CoNi7 (space group P-6m2), Fe substituting for Ni (site 1 of 3), 1 in 21
functional: PET-OMat-S (machine-learned potential)
substitution energy E_sub: -0.42 eV

tetragonal LaScZn2 (space group P4/mmm), substitutional Hf impurity at the La site (Hf_La), 1 of 8 replaced
functional: SevenNet-l3i5 (machine-learned potential)
substitution energy E_sub: 0.72 eV

FrVN2 (space group Fd-3m), Nb substituting for V, 1 in 8
functional: r²SCAN+SOC
substitution energy E_sub: -0.26 eV

A15 Nb3Pt, substitutional W impurity at the Nb site (W_Nb), 1 of 24 replaced
functional: PET-OMat-S (machine-learned potential)
substitution energy E_sub: 0.57 eV

orthorhombic ZrAgZnSn (space group Pmmm), substitutional Ge impurity at the Sn site (Ge_Sn), 1 of 8 replaced
functional: BEEF-vdW
remark: doubtful: it includes the strain energy of another functional's geometry
substitution energy E_sub: -0.09 eV

tetragonal Li2Mg2BiAs (space group P-4m2), substitutional In impurity at the Mg site (In_Mg), 1 of 8 replaced
functional: LAK
remark: doubtful: it includes the strain energy of another functional's geometry
substitution energy E_sub: 1.33 eV

rhombohedral Mg2Fe3P (space group R-3m), substitutional Zn impurity at the Fe site (Zn_Fe), 1 of 12 replaced
functional: DFT-PBEsol
remark: not the ground state
substitution energy E_sub: 0.12 eV

tetragonal CaLa2Cu3 (space group P4/mmm), substitutional Ce impurity at the La site (Ce_La), 1 of 8 replaced
functional: DFT (r2SCAN)
substitution energy E_sub: 0.26 eV

orthorhombic In4NAs3 (space group Amm2), substitutional S impurity at the As site (S_As) (site 1 of 2), 1 of 12 replaced
functional: hybrid DFT (HSE06)
substitution energy E_sub: -1.03 eV

La2W2O9 (space group P-1), Lu substituting for W (6-fold site), 1 in 4
functional: DFT (r2SCAN)
substitution energy E_sub: 4.21 eV

tetragonal Ti2ZnSn (space group P4/mmm), substitutional Sb impurity at the Sn site (Sb_Sn), 1 of 8 replaced
functional: DFT (r2SCAN)
substitution energy E_sub: -0.15 eV

rock-salt CdS (space group Fm-3m), substitutional Ge impurity at the Cd site (Ge_Cd), 1 of 27 replaced
functional: BLYP
remark: doubtful: it includes the strain energy of another functional's geometry
substitution energy E_sub: 0.28 eV